First-principles data

With DFT-r2SCAN, we obtain for cubic NaCa in Pm-3m, No. 221 a cell volume per atom of 39.6 Å³/atom.